r²SCAN+rVV10 predicts that Na3Al2Sn2Sb (Cmcm) has a ρ of 3.87 g/cm3, an energy of cohesion of 2.86 eV/atom and a DOS at E_F of 0.063 per eV per atom.

r²SCAN+rVV10 predicts that La1 P1 S4 Th2 (Pna2_1, #33) has a ρ of 6.71 g/cm3 and an energy of cohesion of 6.33 eV/atom.

r2SCAN predicts that Be3 Hf4 Re5 (P6_3/mmc, #194) has a ρ of 14.67 g/cm3, an energy of cohesion of 6.54 eV/atom and a DOS at E_F of 0.55 per eV per atom.

r²SCAN+U gives Co1 O3 Tl2 (P2_1, #4) a ρ of 8.61 g/cm3 and an energy above the lowest-energy combination of other phases of 120 meV/atom.

r²SCAN+U+rVV10 gives Na5CrCl8 (Cmmm) a ρ of 2.26 g/cm3 and an energy above the lowest-energy combination of other phases of 12 meV/atom.

r2SCAN gives Co1 Ir1 Ni5 (Cm, #8) a ρ of 11.52 g/cm3, an energy above the lowest-energy combination of other phases of 14 meV/atom, an energy of cohesion of 5.02 eV/atom and a DOS at E_F of 0.96 per eV per atom.

PBE predicts that Co1 Ga2 Ir1 Y1 (P4/nmm, #129) (non-spin-polarized) has a ρ of 9.27 g/cm3, an energy of cohesion of 4.91 eV/atom and a DOS at E_F of 0.69 per eV per atom.

r²SCAN+rVV10 gives K1 O3 V1 (Pbcm, #57) a ρ of 3.02 g/cm3, an energy above the lowest-energy combination of other phases of -21 meV/atom and an energy of cohesion of 5.45 eV/atom. When K1 O3 V1 (Pbcm) is measured, the density is 2.9 g/cm³ (orthorhombic, directly measured).

r2SCAN gives Cd1 Cs1 Na1 Te2 (I-4m2, #119) a ρ of 4.71 g/cm3, an energy above the lowest-energy combination of other phases of -7 meV/atom and an energy of cohesion of 2.49 eV/atom.

r2SCAN predicts that L12 CrNi3 (Pm-3m) has a ρ of 8.62 g/cm3, an energy of cohesion of 4.34 eV/atom and a DOS at E_F of 1.03 per eV per atom.

r2SCAN gives B1 La1 O3 (R3m, #160) a ρ of 5.37 g/cm3, an energy above the lowest-energy combination of other phases of 81 meV/atom and an energy of cohesion of 6.99 eV/atom. Experimentally, B1 La1 O3 (high-temperature monoclinic, P21/m) has a density of 5.12 g/cm³ (X-ray density).

r²SCAN+U gives O5 V1 Y2 (C2/c, #15) a ρ of 4.56 g/cm3 and an energy above the lowest-energy combination of other phases of 68 meV/atom.

r2SCAN gives Sr8NiSn (I4/mmm) (no spin) a ρ of 2.87 g/cm3, an energy of cohesion of 2.24 eV/atom and a DOS at E_F of 1.379 per eV per atom.

r2SCAN predicts that Co4 P1 Si3 (R3, #146) has a ρ of 6.93 g/cm3, an energy above the lowest-energy combination of other phases of 120 meV/atom, an energy of cohesion of 4.91 eV/atom and a DOS at E_F of 0.50 per eV per atom.

r2SCAN gives AgGaSiTe4 (Pc) a ρ of 5.37 g/cm3, an energy above the lowest-energy combination of other phases of 15 meV/atom and an energy of cohesion of 3.01 eV/atom.

r2SCAN predicts that Co1 S1 Sb1 (P2_13, #198) (non-spin-polarized) has a ρ of 7.12 g/cm3 and an energy of cohesion of 3.76 eV/atom. Measurements on Co1 S1 Sb1 (ullmannite type, high-pressure modification, P213) find a density of 7.08 g/cm³ (298 K, X-ray density).

PBEsol gives Fe1 Mg1 Sn4 (I422, #97) a ρ of 7.31 g/cm3 and a DOS at E_F of 0.55 per eV per atom.

r2SCAN predicts that HfIr2Sn2Sb (P3m1) has a ρ of 12.04 g/cm3, an energy above the lowest-energy combination of other phases of 24 meV/atom, an energy of cohesion of 5.59 eV/atom and a DOS at E_F of 0.22 per eV per atom.

r2SCAN predicts that Cr1 Gd1 Ru4 Si3 (P4/nmm, #129) has a ρ of 8.60 g/cm3, an energy above the lowest-energy combination of other phases of 41 meV/atom, an energy of cohesion of 5.90 eV/atom and a DOS at E_F of 0.66 per eV per atom.

r2SCAN gives Mn4 Ni4 Pt1 Sn1 (R-3m, #166) a ρ of 9.44 g/cm3, an energy above the lowest-energy combination of other phases of 39 meV/atom, an energy of cohesion of 4.38 eV/atom and a DOS at E_F of 0.41 per eV per atom.

PBE gives La2 Mo1 O6 (Ccce, #68) a ρ of 5.67 g/cm3 and an energy of cohesion of 6.67 eV/atom.

r2SCAN gives B3 Ca5 F1 O9 (Cm, #8) a ρ of 2.91 g/cm3, an energy above the lowest-energy combination of other phases of 4 meV/atom and an energy of cohesion of 6.31 eV/atom.

r2SCAN gives Cs2BaGe4 (I-42m) a ρ of 4.11 g/cm3, an energy above the lowest-energy combination of other phases of 239 meV/atom and an energy of cohesion of 2.92 eV/atom.

r²SCAN+rVV10 predicts that Bi2 S1 Se1 (P3m1, #156) has a ρ of 7.62 g/cm3, an energy above the lowest-energy combination of other phases of 18 meV/atom, an energy of cohesion of 3.07 eV/atom and a DOS at E_F of 0.057 per eV per atom.

PBE0 gives F7 Sm1 Zr1 (P2_1, #4) a ρ of 4.22 g/cm3 and an energy above the lowest-energy combination of other phases of -2 meV/atom.

PBE gives Hg1 Te2 Zn1 (Pmc2_1, #26) a ρ of 6.57 g/cm3, an energy above the lowest-energy combination of other phases of 16 meV/atom, an energy of cohesion of 1.83 eV/atom and a DOS at E_F of 0.002 per eV per atom.

r2SCAN gives wurtzite-stannite Cu2ZnGeS4 (Pmn21) a ρ of 4.41 g/cm3, an energy above the lowest-energy combination of other phases of 0 meV/atom and an energy of cohesion of 3.68 eV/atom. Experimentally, it has a density of 4.34 g/cm³ (orthorhombic).

r²SCAN+rVV10 predicts that BiTeCl (P-3m1) has a ρ of 6.22 g/cm3 and an energy of cohesion of 2.83 eV/atom.

r2SCAN gives Mg1 O6 Sr2 W1 (I4/m, #87) a ρ of 6.44 g/cm3, an energy above the lowest-energy combination of other phases of -55 meV/atom and an energy of cohesion of 6.05 eV/atom.

r2SCAN gives Al1 Ir2 Mn1 (P4/mmm, #123) a ρ of 14.10 g/cm3, an energy above the lowest-energy combination of other phases of 26 meV/atom, an energy of cohesion of 6.01 eV/atom and a DOS at E_F of 0.41 per eV per atom.

r2SCAN gives Lu1 Ni3 Si2 (P6/mmm, #191) a ρ of 8.47 g/cm3, an energy of cohesion of 5.33 eV/atom and a DOS at E_F of 0.60 per eV per atom.

r²SCAN+rVV10 predicts that Rb2(OH)2·H2O (Amm2, #38) has a ρ of 3.37 g/cm3 and an energy of cohesion of 3.51 eV/atom.